α-cristobalite SiO2(101) with 4.9 single silanols per nm², Sb atom (in C6H19N3Sb; bonded to 3 N, and to O of the surface) of reacted Sb(NMe2)3 (turned into C6H19N3Sb (with H from the slab, on O)), coverage 0.61 per nm² | r²SCAN+rVV10 (remark: other products may be lower) | length of the shortest antimony–nitrogen bond 2.09 angstrom | longest Sb–N bond length 2.33 angstrom | adsorbate–substrate bond distance d(Sb–O) 2.16 angstrom | z coordinate relative to the highest non-hydrogen atom of the slab without adsorbate 2.0 angstrom